Simulation summary

[r2SCAN on HSE06 geometries] wurtzite AlN in P63mc, Ga on Al's site next to Hf on Al's site, charge 0, spin 1/2, about C1 symmetry: total spin population on the Al atoms = 0.34 electrons, total spin population on the Ga atoms = 0.01 electrons, total spin population on the Hf atoms = 0.31 electrons, total spin population on the N atoms = 0.34 electrons